Calculations on a neutral native vanadium interstitial in indium manganese vanadium fluoride (InMnVF6) in P312 (calculated in a cell of 27 atoms) with r²SCAN yield a net spin magnetic moment per cell of 26 μ_B and a largest atomic spin magnetic moment of 4.376 μ_B.
With SCAN+rVV10, we obtain for Ga substituting for As in Ca3AsP2 in P-62m (1 in 6) a net spin magnetic moment per cell of 2 μ_B and a largest atomic spin magnetic moment of 0.347 μ_B.